Simulation summary

We ran LDA on nickel disilicide (NiSi2) [Fm-3m, #225] and found that its density of states within about 0.4 eV of the Fermi energy is 0.286 states/eV per atom. When Sr2Mg5Si3 [P4mm, #99] is calculated with HSE06, the density of states within about 0.4 eV of the Fermi energy is 0.207 states/eV per atom. When neutral Ru on the Ni site in RuPt2NiAl4 [I4/mmm, #139] (cell size N_atoms = 32) is calculated with HSE06, the density of states within about 0.4 eV of the Fermi energy is 0.216 states/eV per atom. When W incorporated on the Pd sublattice in TaPd [P4/nmm, #129] (6.25% W-doped) is calculated with HSE06, the density of states within about 0.4 eV of the Fermi energy is 0.402 states/eV per atom. We ran r²SCAN on a neutral Nb vacancy (site 2 of 3) in Nb5C2 [P-1] (28-atom cell) and found that its density of states within about 0.4 eV of the Fermi energy is 0.620 states/eV per atom. When neutral Pd on the Au site in Pd2AuAg2In2 [C2/m, #12] (cell size N_atoms = 28) is calculated with vdW-DF3-opt1, the density of states within about 0.4 eV of the Fermi energy is 0.345 states/eV per atom. We ran r²SCAN on Co incorporated on the Ni sublattice in MgNi2P2 [I4/mmm, #139] (1-in-10 replacement) and found that its density of states within about 0.4 eV of the Fermi energy is 0.444 states/eV per atom. When Nb incorporated on the Hf sublattice in hafnium disilicide (HfSi2) [C2/c, #15] (1-in-10 replacement) is calculated with HSE06, the density of states within about 0.4 eV of the Fermi energy is 0.242 states/eV per atom. When Ti3Nb2Al2C3 [R-3m, #166] is calculated with r²SCAN-L, the density of states within about 0.4 eV of the Fermi energy is 0.362 states/eV per atom. We ran HSE06 on La incorporated on the Ba sublattice in Ba4Ca5 [I4/mmm, #139] (1-in-12 replacement) and found that its density of states within about 0.4 eV of the Fermi energy is 1.232 states/eV per atom. We ran SOGGA on Nb incorporated on the Ge sublattice in copper germanium telluride (Cu2GeTe3) [Cm, #8] (1-in-5 replacement) and found that its density of states within about 0.4 eV of the Fermi energy is 0.304 states/eV per atom. When Mg2HfGa5 [C2/m] is calculated with r²SCAN (remark: doubtful), the density of states within about 0.4 eV of the Fermi energy is 0.336 states/eV per atom.